formula  symmetry  system  method  calculated Eg (direct) [eV]
MgHgO2  R-3m  +2% uniaxial strain along [1-100]  DFT-LDA  2.255